{"formula": "monoclinic intermetallic TaPt3Ni", "sg": "C2/c", "case": "(110) facet, 8.5 Å thick layer", "xc": "PBEsol", "density of states within about 0.2 eV of the Fermi level [states/eV per atom]": 0.925}
{"formula": "orthorhombic Al2BAs3", "sg": "Imm2", "xc": "PBEsol", "volume [Å³ per atom]": 19.5}
{"formula": "rhombohedral Hf6NO", "sg": "R-3", "case": "neutral vacant Hf site, 32-atom cell, μi = μi(pure element)", "xc": "r²SCAN+SOC", "remark": "doubtful: it includes the strain energy of another functional's geometry", "formation energy [eV]": 3.56}
{"formula": "rhombohedral CaZnPH", "sg": "R-3m", "xc": "LDA", "calculated band gap [eV]": 0.53}
{"formula": "MgLaCu2", "sg": "P63/mmc", "xc": "SevenNet-0 (machine-learned potential)", "remark": "doubtful: it relaxed to a cell whose proportions differ from the given one's by over 8%", "volume [Å³ per atom]": 20.7}
{"formula": "orthorhombic magnesium titanium nitride (MgTi4N5)", "sg": "Immm", "xc": "SevenNet-l3i5 (machine-learned potential)", "shear modulus (Hill average) [GPa]": 153.1, "Young's modulus (Hill average) [GPa]": 386.8, "Poisson's ratio (Hill average)": 0.263, "longitudinal speed of sound in a polycrystal [km/s]": 9.849, "transverse speed of sound in a polycrystal [km/s]": 5.585, "elastic Debye temperature [K]": 867.8}
{"formula": "rhombohedral tungsten boride (WB2)", "sg": "R-3m", "case": "(10-11) facet, 12.3 Å thick layer", "xc": "HISS+SOC", "work function [eV]": 4.66}
{"formula": "trigonal ordered InP0.5Sb0.5", "sg": "P3m1", "case": "neutral In on the P site (site 2 of 3), 36-atom cell, μi = μi(pure element)", "xc": "AM05", "remark": "doubtful: it includes the strain energy of another functional's geometry", "formation energy [eV]": 1.79}
{"formula": "hexagonal titanium niobium aluminum nitride (TiNbAlN)", "sg": "P-6m2", "xc": "PBEsol", "volume [Å³ per atom]": 13.4}
{"formula": "tetragonal intermetallic RhCo8", "sg": "I4/mmm", "case": "(100) facet, 11.2 Å thick layer", "xc": "HSE06", "density of states within about 0.2 eV of the Fermi level [states/eV per atom]": 0.295, "spin polarisation near the Fermi level [%]": -35.13, "largest spin moment on one atom [μB]": 2.166}
{"formula": "cubic intermetallic Mn2RuSn", "sg": "F-43m", "case": "(110) facet, 8.6 Å thick layer", "xc": "PBEsol", "remark": "doubtful", "mean distance to the nearest neighbour [Å]": 2.578, "distance between the film's outermost nuclei [Å]": 8.070, "shortest distance between two atoms [Å]": 2.459}
{"formula": "tetragonal intermetallic Mg7Au2In", "sg": "I4/mmm", "case": "neutral Mg on the Au site, simulation box of 50 atoms", "xc": "r²SCAN+D3(BJ)", "density of states within about 0.4 eV of the Fermi level [states/eV per atom]": 0.363}
{"formula": "4Hb-TaS2", "sg": "P6_3/mmc", "case": "Pd-for-Ta substitution (site 1 of 2), 1 out of 12", "xc": "LDA", "remark": "doubtful: it includes the strain energy of another functional's geometry", "substitution energy [eV]": 3.24}
{"formula": "tetragonal intermetallic Lu2Au2In", "sg": "P4/mbm", "case": "Cu-for-Au substitution, 1 out of 12", "xc": "r²SCAN+rVV10", "density of states within about 0.4 eV of the Fermi level [states/eV per atom]": 0.510}
{"formula": "Hf2WTiO8", "sg": "Immm", "case": "(010) surface, 10.0 Å film", "xc": "r2SCAN", "remark": "doubtful", "spin polarisation near the Fermi level [%]": 96.44, "largest spin moment on one atom [μB]": 1.105}
{"formula": "cubic intermetallic Sr2Ir", "sg": "Fm-3m", "case": "(110) facet, 12.6 Å thick layer", "xc": "r²SCAN+D3(BJ)-ATM", "surface energy [J/m²]": 0.81}
{"formula": "Ti3In", "sg": "Fm-3m", "xc": "PBEsol+DMFT", "largest lasting moment of a d shell in the paramagnet [μB]": 1.044, "largest instantaneous moment of a d shell [μB]": 1.878}
{"formula": "monoclinic ordered W0.5Mo0.5S0.5Te1.25Se0.25", "sg": "Cm", "xc": "rev-vdW-DF2", "formation energy [eV per atom]": -0.40}
{"formula": "cubic intermetallic MnFe2Ga", "sg": "Fm-3m", "case": "(110) facet, 4.0 Å thick layer", "xc": "PBEsol+SOC", "remark": "not the ground state", "largest orbital moment on one atom, in size [μB]": 0.046}
{"formula": "cubic barium strontium silicide (BaSrSi)", "sg": "F-43m", "case": "(110) facet, 5.5 Å thick layer", "xc": "MS-B86bl", "ionization energy [eV]": 2.26}
{"formula": "PbCd3Se2Te2", "sg": "Cm", "case": "P substituting for Se (4-fold site), 1 in 8", "xc": "MACE-MPA-0 (machine-learned potential)", "substitution energy [eV]": 1.03}
{"formula": "monoclinic niobium arsenide (NbAs2)", "sg": "C2/m", "case": "(100) facet, 12.2 Å thick layer", "xc": "r2SCAN", "mean distance to the nearest neighbour [Å]": 2.619, "distance between the film's outermost nuclei [Å]": 10.71, "shortest distance between two atoms [Å]": 2.538}
{"formula": "tetragonal ruthenium iridium oxide (RuIrO4)", "sg": "I4_1md", "xc": "r²SCAN+rVV10", "volume [Å³ per atom]": 10.4}
{"formula": "monoclinic NiCo2Se4", "case": "(001) facet, 5.3 Å thick layer", "xc": "r2SCAN", "density of states within about 0.2 eV of the Fermi level [states/eV per atom]": 0.842}